Computed values

crystal & symmetry & system & theory & result \\
\hline
Ti-Co-Bi compound TiCoBi & F-43m & (110) surface plane, 10.5 Å thick & LAK & ionization energy 4.25 eV \\
strontium phosphide Sr3P4 & Fdd2 & (010) surface plane, 4.3 Å thick & DFT-r2SCAN & calculated band gap 1.62 eV \\